Simulation summary

Crystal, System, Functional, Remark, "ΔE_seg for the lowest-energy segregation site, bulk RuAl substitutional reference (negative = attractive) [eV]"
Mo substituting for Ru at the Σ5 (310)[001] symmetric tilt grain boundary in CsCl-type RuAl, one solute atom per 0.84 nm², PBEsol, not checked against measurements, -1.24